Computed values

According to r²SCAN, GeLaNPt in P4/nmm has an E_form of -1.09 eV/atom.
At the r2SCAN-L level, Ni2Au in P-3m1 (on the lattice of Rh2Au) (remark: doubtful) shows a magnetic moment per atom of 0.47 μB/atom.